DFT results

Compound  Case  Method  Remark  Defect-induced band shift in cation layer 1 with respect to the Fermi level [eV]  Defect-induced band shift in cation layer 2 with respect to the Fermi level [eV]  Defect-induced band shift in cation layer 3 with respect to the Fermi level [eV]  Defect-induced band shift in cation layer 4 with respect to the Fermi level [eV]  Defect-induced band shift in cation layer 5 with respect to the Fermi level [eV]  Defect-induced band shift in cation layer 6 with respect to the Fermi level [eV]
short-circuited MIM structure (insulator: wurtzite AlN(0001), electrodes: MoSi2(110))  8 cation planes thick, tetragonal MoSi2 strained to fit the film, abrupt single-domain model, polarized from bottom to top, with one N vacancy in the outermost layer at the bottom interface, one per 75 Å², neutral cell, planes counted from the interface that the polarization points away from  r2SCAN+rVV10  not checked against measurements; an electrode reconstructed  -0.28  -0.23  -0.20  -0.16  -0.11  -0.07